Simulation summary

## kesterite Cu2ZnSnSe4, Ag_Sn center, 1 of 4 replaced
r2SCAN+rVV10 results
calculated gap between the highest occupied and lowest unoccupied levels: 0.000 eV

## YHOS [P21/m], (010) surface, 9.7 Å film
r2SCAN+D3(BJ)-ATM results
calculated E_g (direct): 3.365 eV

## K2NbCl2Br4 [C2/m], (001) slab, film 11.8 angstroms in thickness
TM results
remark: doubtful: it includes the strain energy of another functional's geometry
specific surface energy: 0.11 J/m²

## ZnNi2Se4 [I41/amd]
PBEsol+DMFT results
max. long-lived d moment (PM state): 0.255 μ_B
instantaneous d-shell moment (maximum over sites): 1.122 μ_B

## Hf2CN [R3m]
r²SCAN results
unit-cell parameter a: 3.509 Å
c-axis lattice parameter: 17.07 Å

## La3Ag2NiSn3 [P-62m]
HSE results
V/N: 24.8 Å^3/atom

## CdHg2S2Se [C2], Cl_Se center, 1 of 4 replaced
MACE-MPA-0+D3(BJ) (machine-learned potential) results
energy of substitution: -0.56 eV

## Fe4NiPt5Cu2 [I4/mmm]
r²SCAN results
total magnetic moment per atom: 1.20 μB/atom

## SbS2, Se_S center (next to 1 Sb) in a sheet, 1 of 20 replaced
LDA results
remark: doubtful: the cells may differ in a second way, such as a distortion that only some of them made, so their differences needn't come from the stated change
EA: 3.68 eV

## Sr5Si2Bi [I4/mcm], neutral Bi vacancy, 32-atom cell
r²SCAN results
electronic density of states near the Fermi level (within about 0.4 eV): 0.342 states/eV per atom

## La8P3NTe4 [R-3m]
r²SCAN results
electronic density of states near the Fermi level (within about 0.4 eV): 0.391 states/eV per atom

## rock-salt SnSe [Fm-3m], neutral Li interstitial, 32-atom cell, Sn-rich
GGA-PBEsol results
remark: doubtful: it includes the strain energy of another functional's geometry
E_form: -0.69 eV